orthorhombic CrSeI [Pmmn, no. 59], nanosheet, 3 ML
functional: HLE17
largest spin moment on one atom: 3.604 μB